compound & symmetry & functional & average volume per atom [Å³/atom] \\
\hline
Ag$_3$Sc$_2$Y & P4/mmm & DFT (r2SCAN) & 21.1 \\
Rb2SnSb & Pbcm & r2SCAN+rVV10 & 38.4 \\
CrNaRb$_2$I$_6$ & C2/m & r2SCAN+U+rVV10 & 39.2 \\
K4NpO2(SO4)2Cl & P2/c & r2SCAN+U & 17.7 \\
Sc2NiP2 & P63/mmc & DFT (r2SCAN) & 16.3 \\
Sn$_3$PtMg$_4$ & P4/mmm & DFT (r2SCAN) & 21.4 \\
AuLi$_{10}$N$_3$ & P-6m2 & DFT (r2SCAN) & 12.6 \\
AlRhNi$_8$La$_2$ & Cmmm & DFT (r2SCAN) & 14.7 \\